Calculated properties

r²SCAN run on tetragonal Sr2HfGeO6 (space group P4/mmm, #123), (110)-oriented surface, terminated by half a plane of O over Sr2HfGeO2, from the bulk band edges finished: ionization potential (IP) = 6.7 eV